Computed values

[DFT (LDA)] anatase-phase TiO2 with 4 Ga substituted for Ti and 2 O atoms removed in a cell of 8 formula units, stress-free P1 structure, lowest-energy arrangement identified, parent anatase axes, a ≤ b (remark: the same calculation in PBEsol on the r2SCAN+rVV10 structure missed its lab check; the anatase cell is probably only metastable; the anatase cell is partly reconstructed): ε_∞,aa = 4.70, ε_∞ along b = 4.89, high-frequency dielectric constant along c = 5.24
[DFT-PBEsol] Ruddlesden-Popper Sr4Ti3O10, (001) film at +0.5% biaxial strain, space group Cmc21, the ideal Ruddlesden-Popper cell's axes a ≤ b (remark: the same calculation in PBEsol on the r2SCAN+rVV10 structure missed its lab check; its symmetry isn't settled): ε_∞,aa = 5.71, ε_∞ along b = 5.71, high-frequency dielectric constant along c = 5.52
[DFT (LDA)] anatase TiO2:Y,F (2 Y replacing Ti, 2 F replacing O, 8-formula-unit cell), lowest-energy configuration in the search, zero-stress geometry, symmetry P-1, a ≤ b along the parent anatase axes (remark: the same calculation in PBEsol on the r2SCAN+rVV10 structure missed its lab check; the anatase cell is partly reconstructed): ε_∞,aa = 5.17, ε_∞ along b = 5.69, high-frequency dielectric constant along c = 5.46
[PBEsol on r2SCAN+rVV10 geometries] silicon-alloyed rutile TiO2 containing 1 Si in place of Ti per 8 formula units, P1 film, (101) orientation, epitaxially clamped to SnO2, axes of the rutile aristotype (remark: this method missed its lab check): ε_∞,aa = 5.75, ε_∞ along b = 5.71, high-frequency dielectric constant along c = 7.56
[DFT-PBEsol] perovskite-type LaScO3, P21/m phase, (001) film, biaxial strain of +1%, a ≤ b in pseudocubic notation (remark: the same calculation in PBEsol on the r2SCAN+rVV10 structure missed its lab check): ε_∞,aa = 5.12, ε_∞ along b = 4.96, high-frequency dielectric constant along c = 5.12
[PBEsol on r2SCAN+rVV10 geometries] a (111) superlattice of perovskite SrTiO3 and BaTiO3, 1 and 1 cation planes in turn, stress-free, space group R3m, pseudocubic axes a ≤ b ≤ c (remark: this method missed its lab check): ε_∞,aa = 6.11, ε_∞ along b = 6.11, high-frequency dielectric constant along c = 6.11
[DFT (LDA)] perovskite (SrTiO3)_4 containing 1 substitutional Hf at Ti positions, epitaxial (111) film, misfit strain -2%, P1 symmetry, a ≤ b ≤ c in pseudocubic notation (remark: the same calculation in PBEsol on the r2SCAN+rVV10 structure missed its lab check; for one orientation of the dopants): ε_∞,aa = 5.74, ε_∞ along b = 5.75, high-frequency dielectric constant along c = 5.69
[PBEsol on r2SCAN+rVV10 geometries] perovskite (SrTiO3)_8 containing 6 substitutional Hf at Ti positions, one SQS supercell relaxed to zero stress, P21 symmetry, pseudocubic a ≤ b ≤ c (remark: this method missed its lab check): ε_∞,aa = 4.79, ε_∞ along b = 4.80, high-frequency dielectric constant along c = 4.66